Q: What does diffusion Monte Carlo on cohesion (with LDA's fixed nodes) give for CaBe2P2 (P-3m1)?
A: The DMC cohesive energy is 3.87 eV atom⁻¹.